orthorhombic LiMg3Ga3 (Cmcm, no. 63), wavelength: 633, thickness: 10 by r2SCAN, from the optical spectrum => conduction-electron plasma energy 5.64 eV
tetragonal MgHgCd2Te4 (I-42m, no. 121) by r2SCAN+rVV10 => calculated E_gap 1.22 eV
MgTi4O8 (F-43m) by DFT (r2SCAN) => mass density 3.81 g/cm³, E_compound − E_competing phases 59 meV atom⁻¹, atomisation energy per atom 6.50 eV/atom, N(EF) 0.18 per eV per atom
triclinic AlVO4 (aluminum orthovanadate) (P-1, no. 2) by r2SCAN, Reuss's bound at 300 K => r2SCAN-calculated K_Reuss at room temperature 119.5 GPa
rhombohedral ordered CdTe0.8S0.2 (R3m, no. 160) by r2SCAN+rVV10 => κL along a at room temperature (BTE, r2SCAN) 3.17 W m-1 K-1, lattice thermal conductivity along the b axis at room temperature (BTE, r2SCAN) 3.17 W m-1 K-1, lattice thermal conductivity along [001] at room temperature obtained by solving the BTE with r2SCAN force constants 2.80 W m-1 K-1, thermal-conductivity-weighted median phonon mean free path at room temperature from r2SCAN BTE calculations 100.2 nm, lattice contribution to the thermal conductivity at room temperature (directional average, single isotope per element, r2SCAN + BTE) 3.07 W m-1 K-1, four-phonon scattering fraction for heat-carrying modes at room temperature from the Boltzmann transport equation with r2SCAN 35.0 %
orthorhombic TiNbB2 (Amm2, no. 38) by DFT (r2SCAN) => room-temperature resistivity 13.6 uOhm cm
tetragonal HfGeO4 (hafnium germanate) (I41/a, no. 88) by AMSET without the carriers' screening of phonons (r2SCAN's bands fitted to HSE06's, with spin-orbit coupling) => relative contribution of polar optical phonons to hole scattering in the pure crystal at 900 K 98 %, best-to-worst-axis S²σ ratio at 900 K from AMSET, at the hole concentration that maximises the best-axis S²σ 2.1, peak thermoelectric power factor (PF) for holes along the most favorable axis calculated with AMSET at 900 K 6.0 μW/(cm K²), electrical conductivity σ computed with AMSET for 10¹⁹ cm⁻³ hole doping at 900 K 1 S/cm, hole drift mobility μ computed using AMSET at a carrier density of 10¹⁹ cm⁻³ and 900 K 1 cm²/Vs
monoclinic DySnO3Cl (C2/m, no. 12), element: O, site: O3 by the Bethe-Salpeter equation for an X-ray absorption spectrum (on r2SCAN's bands) (remark: at one of O's 3 sites) => O K-edge XANES first-peak cross section (BSE) 1.56 Mb
orthorhombic LaGaBiSb (C2221, no. 20) by r2SCAN+rVV10, from the optical spectrum => conduction-electron plasma energy 3.34 eV
tetragonal ZnAl2GeN4 (I-42m, no. 121) by HSEsol (remark: without LO-TO splitting) => highest Γ-point phonon frequency 773 cm^-1
monoclinic Zn2Sn2AsP3 (C2, no. 5) by AMSET without the carriers' screening of phonons (r2SCAN's bands fitted to HSE06's, with spin-orbit coupling) => electron mobility at room temperature (AMSET) 4041 cm²/Vs, n-type Seebeck coefficient S (10¹⁹ cm⁻³, 300 K, AMSET) -74 μV/K, AMSET electron mobility along the second-best axis at room temperature 4197 cm²/Vs, electron POP scattering rate at room temperature (undoped crystal) 3.9 per ps, fraction of electron scattering due to polar phonons in the pure crystal at room temperature 93 %, electrical conductivity at an electron concentration of 10¹⁹ cm⁻³ and 300 K (AMSET) 1208 S/cm
thenardite (anhydrous sodium sulfate) by DFT (r2SCAN) => magnetization M 0.00 μ_B/atom